LDA gives a neutral Se vacancy (site 2 of 2) in Cd7S4Se2Te (space group R3m) (42-atom cell) a calculated HOMO-LUMO gap of 0.000 eV.